Calculated properties

At the MACE-MPA-0 (machine-learned potential) level, rhombohedral Hg3 Mg1 S2 Te2 in R3m, No. 160 (biaxial ε∥ = -2%, (0001) plane) shows an energy relative to the unstrained cell of 6.332 meV/atom and a mean in-plane stress, positive in tension of -1.621 GPa. According to MACE-MPA-0 (machine-learned potential), tetragonal gadolinium bismuth oxide Gd2BiO2 in I4/mmm, No. 139 (uniaxial [001] strain of -0.5%) has an energy relative to the unstrained cell of 0.118 meV/atom and a uniaxial stress, positive in tension of -0.355 GPa. At the MS-PBEl level, monoclinic sodium silver gold fluoride Na3Ag2AuF6 in C2/m, No. 12 (biaxial ε∥ = -1.6%, (001) plane) shows an energy relative to the unstrained cell of 1.490 meV/atom and a mean in-plane stress, positive in tension of -0.677 GPa. According to MACE-MPA-0 (machine-learned potential), MnNi5 in Cmmm (+2.25% shear strain between [100] and [010]) has an energy relative to the unstrained cell of 2.165 meV/atom and a shear stress of 2.739 GPa. At the PET-OMat-S+D3(BJ) (machine-learned potential) level, rhombohedral Bi1 Ge1 Te3 in R-3, No. 148 (uniaxial [1-100] strain of +3%) shows an energy relative to the unstrained cell of 3.092 meV/atom and a uniaxial stress, positive in tension of 1.004 GPa. According to HSE06 hybrid DFT, rhombohedral lead tin selenide Pb3SnSe4 in R-3m, No. 166 ((0001) biaxial strain, ε∥ = -3%, ε⊥ = 0) has an energy relative to the unstrained cell of 20.04 meV/atom and a mean in-plane stress, positive in tension of -3.869 GPa. According to GGA-PBEsol, chalcopyrite silver aluminum selenide (+2% [001] uniaxial strain, lateral dimensions fixed) has an energy relative to the unstrained cell of 2.158 meV/atom and a uniaxial stress, positive in tension of 1.428 GPa. According to r2SCAN meta-GGA, AlB3N4 in P-43m (+1.5% uniaxial strain along [111]) has an energy relative to the unstrained cell of 3.133 meV/atom and a uniaxial stress, positive in tension of 9.882 GPa. According to HISS, monoclinic lanthanum indium bismuth telluride LaIn2BiTe4 in P2/m, No. 10 (biaxial ε∥ = +2.4%, (001) plane) has an energy relative to the unstrained cell of 6.618 meV/atom and a mean in-plane stress, positive in tension of 1.203 GPa. At the r²SCAN+D3(BJ) level, tetragonal potassium azide in I4/mcm, No. 140 (uniaxial [100] strain of -1%) shows an energy relative to the unstrained cell of 0.330 meV/atom and a uniaxial stress, positive in tension of -0.456 GPa. At the PBE0-1/3 level, monoclinic As1 Cd1 Ge1 Sb1 in Cc, No. 9 (biaxial ε∥ = +1%, (100) plane) shows an energy relative to the unstrained cell of 2.184 meV/atom and a mean in-plane stress, positive in tension of 1.234 GPa. At the PET-OMat-S (machine-learned potential) level, tetragonal cadmium mercury thallium chloride Cd3HgTl4Cl4 in I-42m, No. 121 (biaxial ε∥ = +2.4%, (001) plane) shows an energy relative to the unstrained cell of 2.979 meV/atom and a mean in-plane stress, positive in tension of 0.600 GPa. According to r²SCAN+rVV10, orthorhombic Sc3NiCu2 intermetallic in Cmmm, No. 65 (biaxial ε∥ = +3%, (001) plane) (remark: doubtful) has an energy relative to the unstrained cell of 13.41 meV/atom. According to GGA-PBEsol, In2Ga3P2As3 in Imm2 (+1% biaxial strain in the (001) plane) has an energy relative to the unstrained cell of 1.472 meV/atom and a mean in-plane stress, positive in tension of 0.984 GPa. According to r2SCAN meta-GGA, WAlO4 in C2/m (+2% biaxial strain in the (001) plane) has an energy relative to the unstrained cell of 10.55 meV/atom and a mean in-plane stress, positive in tension of 8.447 GPa. At the MACE-MPA-0 (machine-learned potential) level, Ga3AlP2As2 in P3m1 (+0.8% uniaxial strain along [1-100]) shows an energy relative to the unstrained cell of 0.453 meV/atom and a uniaxial stress, positive in tension of 0.819 GPa. At the SOGGA level, rhombohedral C2 Si1 Ti1 in R3m, No. 160 (+1% [0001] uniaxial strain, lateral dimensions fixed) shows an energy relative to the unstrained cell of 1.285 meV/atom and a uniaxial stress, positive in tension of 3.674 GPa. According to rigid-ion Morse (force field), SrAl2O4 in C2 (+0.75% biaxial strain in the (010) plane) has an energy relative to the unstrained cell of 0.513 meV/atom and a mean in-plane stress, positive in tension of 0.833 GPa. At the r²SCAN+D3(BJ) level, monoclinic Bi1 C2 O3 in C2/m, No. 12 (biaxial ε∥ = -1.6%, (100) plane) shows an energy relative to the unstrained cell of 3.237 meV/atom and a mean in-plane stress, positive in tension of -2.401 GPa. At the r²SCAN+rVV10 level, 2H-tungsten ditelluride in P63/mmc, No. 194 ((0001) biaxial strain, ε∥ = +2.4%, ε⊥ = 0) shows an energy relative to the unstrained cell of 14.70 meV/atom and a mean in-plane stress, positive in tension of 3.653 GPa. At the optB88-vdW level, ZrSn2S4Se2 in P3m1 (+1.5% uniaxial strain along [11-20]) shows an energy relative to the unstrained cell of 1.720 meV/atom and a uniaxial stress, positive in tension of 1.483 GPa. At the GFN1-xTB (tight binding) level, cubic N2 Si1 in Pa-3, No. 205 (biaxial ε∥ = -1.2%, (001) plane) shows an energy relative to the unstrained cell of 5.339 meV/atom and a mean in-plane stress, positive in tension of -9.504 GPa. At the PET-OMAD-S (machine-learned potential) level, rhombohedral tin hafnium oxide SnHfO3 in R3m, No. 160 ((0001) biaxial strain, ε∥ = -4.5%, ε⊥ = 0) shows an energy relative to the unstrained cell of 71.45 meV/atom and a mean in-plane stress, positive in tension of -19.90 GPa. At the DFT-LDA level, Cs3PS3 in R3m (-0.75% uniaxial strain along [1-100]) shows an energy relative to the unstrained cell of 0.158 meV/atom and a uniaxial stress, positive in tension of -0.175 GPa. At the r2SCAN meta-GGA level, zircon-type lutetium orthovanadate in I41/amd, No. 141 (uniaxial [110] strain of +1%) shows an energy relative to the unstrained cell of 0.323 meV/atom and a uniaxial stress, positive in tension of 0.819 GPa. According to r²SCAN+D3(BJ), orthorhombic Cd2 Hg3 S3 Se2 in Imm2, No. 44 (biaxial ε∥ = +2.4%, (001) plane) has an energy relative to the unstrained cell of 3.513 meV/atom and a mean in-plane stress, positive in tension of 0.866 GPa. At the r2SCAN meta-GGA level, orthorhombic Al3 N2 P1 in Imm2, No. 44 (biaxial ε∥ = +0.8%, (001) plane) shows an energy relative to the unstrained cell of 1.086 meV/atom and a mean in-plane stress, positive in tension of 1.690 GPa. According to GGA-PBEsol, rhombohedral gallium aluminum phosphide Ga3AlP4 in R3m, No. 160 (-2.4% [0001] uniaxial strain, lateral dimensions fixed) has an energy relative to the unstrained cell of 6.841 meV/atom and a uniaxial stress, positive in tension of -4.316 GPa. According to AM05, Cu2HgSiSeTe3 in Cm (-3.6% uniaxial strain along [100]) has an energy relative to the unstrained cell of 6.635 meV/atom and a uniaxial stress, positive in tension of -2.187 GPa. At the r2SCAN meta-GGA level, zinc-blende ZnSe in F-43m (+2% biaxial strain in the (110) plane) shows an energy relative to the unstrained cell of 6.633 meV/atom and a mean in-plane stress, positive in tension of 2.383 GPa. According to r2SCAN meta-GGA, rhombohedral beryllium cadmium zinc sulfide BeCd2ZnS4 in R3m, No. 160 (uniaxial [11-20] strain of +2.4%) has an energy relative to the unstrained cell of 2.180 meV/atom and a uniaxial stress, positive in tension of 1.368 GPa. At the PBEsol+D3(BJ) level, Ga2CS in I-42d (-3.6% biaxial strain in the (100) plane) shows an energy relative to the unstrained cell of 24.93 meV/atom and a mean in-plane stress, positive in tension of -7.419 GPa.